Simulation summary

formula; space group; system; theory; remark; result
LaAuZn₃; I4mm; -; r2SCAN; -; "electric field gradient V_zz at Au -6.80 ×10²¹ V/m²; (V_xx − V_yy)/V_zz at the Au site 0.00"
1T-PtS2; P-3m1; Br on S's site; HSE06; -; "ε(1+/0) − E_v 0.74 eV; E_c − ε(1+/0) 0.48 eV"
LaCuOTe; P4/nmm; -; HSE06+SOC; -; Seebeck coefficient at zero doping and 900 K with 1/τ(E) ∝ DOS(E) 108 μV/K
Co₂Ir₃Pt₂; Cmmm; -; r2SCAN+SOC; -; "magnetocrystalline anisotropy energy per unit volume 2.64 MJ/m³; anisotropy energy E_ani 0.80 meV per magnetic atom"
Co₃Ni₇; Amm2; -; r2SCAN+SOC; -; "magnetocrystalline anisotropy energy per unit volume 0.089 MJ/m³; anisotropy energy E_ani 0.0059 meV per magnetic atom; μ₀H_K 0.19 T; magnetic hardness parameter κ 0.28; theoretical (BH)_max 150 kJ/m³"
Y₄RhBr₅; C2/m; -; r2SCAN+rVV10; -; volume 29.4 Å³ per atom
Au₂Se; P4/nmm; Au-197 Mossbauer data; r2SCAN+rVV10; -; "Au quadrupole splitting -3.20 mm/s; electric field gradient V_zz at Au -27.1 ×10²¹ V/m²; (V_xx − V_yy)/V_zz at the Au site 0.84"
Bi₂(SeO₃)₃; P2₁/c; n-type carriers; HSE06; -; S (600 K, doping 1e+21 cm⁻³) -114 μV/K
Ir₂InGa₂; I4/mmm; Ir-193 Mossbauer data; r2SCAN; -; "Ir quadrupole splitting -5.55 mm/s; electric field gradient V_zz at Ir -36.0 ×10²¹ V/m²; (V_xx − V_yy)/V_zz at the Ir site 0.00"
RhAs₂O₆; C2/m; -; r2SCAN; -; computed band-gap energy 0.82 eV
HfSnO4; Cmmm; Al on Hf's site, in the growth that favours it most; r2SCAN with HSE06 band edges; further charges may be stable; "E_f(q = 0, E_F = E_VBM) 2.10 eV; E_f(q = -1, E_F = E_VBM) 3.19 eV"
La8Au2In; C2/m; -; r2SCAN; -; "electric field gradient V_zz at Au -13.0 ×10²¹ V/m²; (V_xx − V_yy)/V_zz at the Au site 0.80; abs(C_Q) for Au 172 MHz; position of the highest-frequency peak in the gold NQR spectrum 94.9 MHz"
Ca₄Nb₂O₉; P2₁/c; n-type carriers; HSE06+SOC; -; maximum power factor divided by relaxation time at 900 K 23 ×10¹⁰ W/(m K² s)
ScNiRhPd; Pmmm; -; r2SCAN+SOC; -; "orbital magnetic moment of scandium with spins along c 0.000 μ_B; orbital magnetic moment of rhodium with spins along c 0.029 μ_B; orbital magnetic moment of palladium with spins along c 0.014 μ_B; scandium orbital moment m_orb for S ∥ a -0.002 μ_B"
tetragonal BaTiO₃(110) grown on rhombohedral SrCN₂(011̄2); -; -; r2SCAN+rVV10 with HSE06 band edges; -; "barrier height for holes going from BaTiO₃ to SrCN₂ -0.50 eV; barrier height for electrons going from SrCN₂ to BaTiO₃ -1.63 eV"
CeYCu₂Si₂; P3̄m1; -; r2SCAN; -; density of states at the Fermi level 0.46 per eV per atom